HSE06 run on Fr2KLuCl6 (space group Fm-3m) finished: calculated lowest direct bandgap = 6.44 eV, calculated Eg^SOC = 6.42 eV, calculated smallest direct gap including spin–orbit coupling (SOC) = 6.42 eV
HSE06 run on RbTiSeS2 (space group P-1, #2) finished: calculated lowest direct bandgap = 1.61 eV, calculated Eg^SOC = 1.55 eV
HSE06 run on CsCO2N5 (space group C2/c) finished: calculated lowest direct bandgap = 4.30 eV, calculated Eg^SOC = 4.26 eV
HSE06 run on RbNa2PtF8 (space group P2/m, #10) finished: calculated lowest direct bandgap = 2.54 eV
HSE06 run on Fr2KScCl6 (space group Fm-3m, #225) finished: calculated lowest direct bandgap = 5.70 eV, calculated Eg^SOC = 5.67 eV, calculated smallest direct gap including spin–orbit coupling (SOC) = 5.69 eV
r2SCAN+rVV10 run on Cs2TlAcBr6 (space group P2_1/c, #14) finished: calculated lowest direct bandgap = 4.31 eV, calculated Eg^SOC = 3.84 eV
HSE06 run on CsRbK2OI2 (space group I4mm) finished: calculated lowest direct bandgap = 2.57 eV, calculated Eg^SOC = 2.56 eV, calculated smallest direct gap including spin–orbit coupling (SOC) = 2.56 eV
HSE06 run on PoF4 (space group I41/amd) finished: calculated lowest direct bandgap = 5.67 eV, calculated Eg^SOC = 4.56 eV, calculated smallest direct gap including spin–orbit coupling (SOC) = 4.62 eV
HSE06 run on TlPm(SeO4)2 (space group C2/m, #12) (remark: 4f levels left out) finished: calculated lowest direct bandgap = 5.66 eV, calculated Eg^SOC = 5.39 eV, calculated smallest direct gap including spin–orbit coupling (SOC) = 5.62 eV
HSE06 run on Cs3Tm2BiTe6 (space group C2/m, #12) (remark: 4f levels left out) finished: calculated lowest direct bandgap = 2.90 eV
HSE06 run on FeHfSbO6 (space group P4_2nm, #102) finished: calculated lowest direct bandgap = 3.42 eV, calculated Eg^SOC = 3.42 eV
HSE06 run on Cs2OsOCl5 (space group I4mm) finished: calculated lowest direct bandgap = 1.94 eV